DFT results

crystal  symmetry  functional  ε′(633 nm)  ε_2 at 633 nm
ordered Mg₄In₂.₅Ga₀.₅  I4̄  r2SCAN  -32  21